Simulation summary

At the DFT-LDA level, Sn2S3Se (P3m1) (remark: doubtful) shows a D(E) averaged from about 0.2 eV below to about 0.2 eV above EF of 0.216 states/eV per atom. At the GGA-PBEsol level, CuRu3 (R-3m) (on the lattice of CuAl3) shows a D(E) averaged from about 0.2 eV below to about 0.2 eV above EF of 1.092 states/eV per atom. According to rev-vdW-DF2, WZrTe4 (P-6m2) has a D(E) averaged from about 0.2 eV below to about 0.2 eV above EF of 0.351 states/eV per atom. At the r²SCAN level, MoNbCN (R3m) shows a D(E) averaged from about 0.2 eV below to about 0.2 eV above EF of 0.372 states/eV per atom and a mean magnitude of the group velocity on the Fermi surface of 5.398 10⁵ m/s. At the GGA-PBE level, Nb4AsP3 (C2) (+1% biaxial strain in the (001) plane) (remark: doubtful) shows a D(E) averaged from about 0.2 eV below to about 0.2 eV above EF of 0.132 states/eV per atom. At the rev-vdW-DF2 level, LaB6 (Pm-3m) shows a D(E) averaged from about 0.2 eV below to about 0.2 eV above EF of 0.135 states/eV per atom. According to GGA-PBEsol, Sn4SiGe3 (Pm) has a D(E) averaged from about 0.2 eV below to about 0.2 eV above EF of 0.124 states/eV per atom. At the TPSS level, CoNiSi2 (Pmm2) (-1.5% uniaxial strain along [001]) shows a D(E) averaged from about 0.2 eV below to about 0.2 eV above EF of 0.316 states/eV per atom, a mean magnitude of the group velocity on the Fermi surface of 4.470 10⁵ m/s, an electron spin polarization in an energy window around EF of -23.36 %, a maximum spin magnetic moment on a single atom of 0.379 μB, an E_strain of 2.991 meV/atom and a uniaxial tensile stress (negative in compression) of -5.762 GPa.